Computed values

With AFQMC on the volume (with the RPA's size correction), we obtain for orthorhombic GaAl2N3 (Cmc21, No. 36) an equilibrium volume V0 from auxiliary-field QMC of 10.82 A^3/atom, a ΔV/V (AFQMC − DFT) of 0.9 % and a B_AFQMC of 203.7 GPa.

Calculations on tetragonal CdGaAlTe4 (I-4, No. 82) with AFQMC on the volume (with the RPA's size correction) yield an equilibrium volume V0 from auxiliary-field QMC of 31.96 A^3/atom, a ΔV/V (AFQMC − DFT) of -2.8 % and a B_AFQMC of 34 GPa.